{"compound": "Ga2AsP", "space_group": "Cmmm", "method": "hybrid DFT (HSE06)", "mean distance from P to its 4 nearest neighbours [Å]": 2.380}
{"compound": "Ga3AlP2N2", "space_group": "Pm", "method": "hybrid DFT (HSE06)", "mean distance from P to its 4 nearest neighbours [Å]": 2.326, "mean distance from N to its 4 nearest neighbours [Å]": 1.991}
{"compound": "In2Ga2AsP2Sb", "space_group": "P2", "method": "DFT (r2SCAN)", "mean distance from P to its 4 nearest neighbours [Å]": 2.502, "mean distance from As to its 4 nearest neighbours [Å]": 2.562}
{"compound": "Ga4AsP3", "space_group": "Amm2", "method": "hybrid DFT (HSE06)", "mean distance from P to its 4 nearest neighbours [Å]": 2.381}
{"compound": "Ga4As3P", "space_group": "Amm2", "method": "hybrid DFT (HSE06)", "mean distance from P to its 4 nearest neighbours [Å]": 2.399}
{"compound": "Zn2Si2As3P", "space_group": "C2", "method": "DFT (r2SCAN)", "mean distance from P to its 4 nearest neighbours [Å]": 2.320, "mean distance from As to its 4 nearest neighbours [Å]": 2.404}
{"compound": "Ga2Al2AsP2Sb", "space_group": "Cmm2", "method": "hybrid DFT (HSE06)", "mean distance from P to its 4 nearest neighbours [Å]": 2.411}
{"compound": "Be2Si2AsP3", "space_group": "C2", "method": "DFT (r2SCAN)", "mean distance from P to its 4 nearest neighbours [Å]": 2.220, "mean distance from As to its 4 nearest neighbours [Å]": 2.292}
{"compound": "In3AlP2Sb2", "space_group": "Pm", "method": "DFT (r2SCAN)", "mean distance from P to its 4 nearest neighbours [Å]": 2.531}
{"compound": "In2Ga2AsP3", "space_group": "Pm", "method": "DFT (r2SCAN)", "mean distance from P to its 4 nearest neighbours [Å]": 2.465}
{"compound": "AgHfPO5", "space_group": "C2/c", "method": "DFT (r2SCAN)", "mean distance from P to its 4 nearest neighbours [Å]": 1.541}
{"compound": "InGa2AlAsP3", "space_group": "Cm", "method": "DFT (r2SCAN)", "mean distance from P to its 4 nearest neighbours [Å]": 2.423, "mean distance from As to its 4 nearest neighbours [Å]": 2.476}
{"compound": "In3GaP2Sb2", "space_group": "Cm", "method": "DFT (r2SCAN)", "mean distance from P to its 4 nearest neighbours [Å]": 2.581}
{"compound": "Ru4As6BiP", "space_group": "Cm", "method": "DFT (r2SCAN)", "mean distance from P to its 4 nearest neighbours [Å]": 2.451, "mean distance from Bi to its 4 nearest neighbours [Å]": 2.636}
{"compound": "In5GaP2Sb4", "space_group": "Cm", "method": "DFT (r2SCAN)", "mean distance from P to its 4 nearest neighbours [Å]": 2.595}
{"compound": "Zn4AsPN6", "space_group": "Cm", "method": "DFT (r2SCAN)", "mean distance from P to its 4 nearest neighbours [Å]": 1.666, "mean distance from As to its 4 nearest neighbours [Å]": 1.804}